Simulation summary

Formula; Symmetry; Case; Functional; Remark; Result
4H-SiC; -; N interstitial; r²SCAN; this charge state isn't settled; nitrogen Bader net charge at a total defect charge of +1 -1.97 e
R-stacked bilayer MoSe2 sliding from the AbA BcB to the AbA CaC configuration; -; 0.5 GPa pressure applied perpendicular to the layers, first letter is the lowest site, anion sites in capitals; optB86b-vdW; not checked against measurements; "lattice parameter fixed to that of the isolated monolayer 3.291 Å; change in the vacuum-to-vacuum electric potential difference, top minus bottom 119.1 mV; switchable 2D polarisation (half the magnitude of the change in vertical dipole per unit area) 0.527 pC/m; 2D elastic stiffness c11 (single layer) 116.4 N/m; 2D elastic stiffness c12 (single layer) 25.3 N/m"
the aqueous cleavage of the Sb-O bond of Sb(OH)2-OSb(OH)2 (a cluster model of the native oxide of a III-V compound of Sb) by HF2⁻; -; 3 further explicit waters, etchant at 1 mol/L, associative path; B3LYP-D4/C-PCM; this method missed its lab check; free energy rise between the two structures that determine the ωB97M-V barrier (25 °C) 20.2 kJ mol⁻¹
lone gallium (Ga) atom on free-standing monolayer hexagonal BN with a single B vacancy whose 3 surrounding atoms are O-substituted; -; -; r2SCAN+rVV10; this method missed its lab check; "E_ads at the most favorable site, referenced to the isolated atom, positive for binding 0.47 eV; ETS (through-sheet penetration, free atom = 0) 2.68 eV; most favourable site energy per Ga atom relative to bulk Ga 2.56 eV; transition-state energy of through-layer migration, bulk gallium as reference 5.71 eV; energy relative to an adatom on the pristine sheet at its deepest site -0.15 eV; energy at the top of the pass-through path measured from the adatom state on the pristine monolayer 3.01 eV"
monoclinic HfO2; P21/c, no. 14; N interstitial, charge -1, on the O site with 3 Hf at 2.04 to 2.14 Å, atom: N with 1 O at 1.51 Å and 3 Hf at 2.09 to 2.15 Å, part of the defect; r²SCAN; -; ground-state Bader charge of N -0.90 e
InP; F-43m, no. 216; substitutional O on the P site at the (111) intrinsic stacking fault, net charge +1 e; HSE06 on r2SCAN geometries (VASP); "not checked against measurements; uncertain by about 0.005 eV from the potential step across the fault"; "dopant segregation energy at the site closest to the fault plane, taken from the side of the polar fault with the lower dopant energy, negative values meaning segregation is favored -0.001 eV; dopant segregation energy at the most favorable site near the fault, taken from the side of the polar fault with the lower dopant energy, negative values meaning segregation is favored -0.023 eV"
gas-phase reaction ScCp2Cl → ScCpCl + Cp; -; -; PBE0-D3(BJ); not checked against measurements; "ΔH_298K of reaction 399.4 kJ mol⁻¹; ΔrS(298 K, 1 bar) 214 J/(mol K)"
non-polar orthorhombic (Pbcn) HfO2 with N on 9.38% of the anion sites and compensating vacancies on 4.69% of the O sites; -; Hf32O55N6 supercell, zero stress; HSE06 on r2SCAN+rVV10 geometries; not checked against measurements; energy referenced to the polar Pca21 structure 108.1 meV per formula unit